Simulation summary

We ran GGA-PBEsol on Cu5Pd3 (space group Cmmm, No. 65) and found that its atomic volume is 13 A^3/atom.
We ran EAM (force field) on D022 Ni3Ta (space group I4/mmm, No. 139) (-3.6% biaxial strain in the (001) plane) and found that its strain energy is 33.33 meV/atom and its mean in-plane stress σ_∥ (positive = tensile) is -12.89 GPa.
When TiAl3-type Pt3V is calculated with MACE-MPA-0 (machine-learned potential), the lowest zone-center optical phonon frequency (negative if imaginary) is 96.77 1/cm.
When AlGaB3N5 (space group R3m, No. 160) (-0.75% biaxial strain in the (0001) plane) is calculated with GGA-PBEsol, the lowest zone-center optical phonon frequency (negative if imaginary) is 123.2 1/cm, the orientationally averaged electronic relative permittivity ε_r,∞ is 5.084, the isotropically averaged refractive index n(λ → ∞) is 2.255 and the signed birefringence (n_ε − n_ω) is 0.035.
When Pb2Cd2SeTe3 (space group P3m1, No. 156) (on the lattice of Cd2Hg2SeTe3) is calculated with GGA-PBEsol, the computed energy band gap is 0.6 eV.
When SnPb3S4 (space group R-3m, No. 166) (+2.4% biaxial strain in the (0001) plane, other dimensions held) is calculated with SevenNet-0 (machine-learned potential) (remark: without LO-TO splitting), the ω_max(Γ) is 218 1/cm.
When Sn2HfS5Se (space group Cm, No. 8) (-4.5% uniaxial strain along [001]) is calculated with HSE06+D3(BJ), the computed smallest direct gap is 1.723 eV.
When Rb2SeBr4I2 (space group C2/m) is calculated with HSE, the computed energy band gap is 2.0 eV.
When HgZnSTe (space group I212121) (-0.75% uniaxial strain along [001]) is calculated with DFT-LDA, the computed smallest direct gap is 0.308 eV.
When Mo6TaTi (space group Amm2, No. 38) is calculated with SevenNet-0 (machine-learned potential) (remark: without LO-TO splitting), the ω_max(Γ) is 206 1/cm.
We ran GGA-PBEsol on Al2AgBa (space group R-3m, No. 166) and found that its atomic volume is 26 A^3/atom.
When Ni2MoTi3 (space group P4/mmm, No. 123) is calculated with PET-OMat-S (machine-learned potential), the atomic volume is 14 A^3/atom.
When B2AsP (space group R3m, No. 160) (2 + 2 superlattice) is calculated with r²SCAN, the atomic volume is 13 A^3/atom.
When NiPd2Ta (space group P4/mmm, No. 123) is calculated with HSE12s, the net spin moment is 0.3 Bohr magnetons per atom.
When Ba2AlTaO6 (space group Fm-3m) (at 2 GPa) is calculated with r²SCAN (remark: without LO-TO splitting), the ω_max(Γ) is 794 1/cm.
When NaPd2 (space group Fd-3m) is calculated with HISS (remark: without LO-TO splitting), the ω_max(Γ) is 270 1/cm.